DFT results

LaGdLu2Co4Si4 [Imm2, no. 44] by r²SCAN → energy of mixing from LaLuCo2Si2 and GdLuCo2Si2 in the Imma structure 12.52 meV/atom, Poisson's ratio (Hill average) 0.223, longitudinal speed of sound in a polycrystal 4.262 km/s, transverse speed of sound in a polycrystal 2.544 km/s, elastic Debye temperature 320.9 K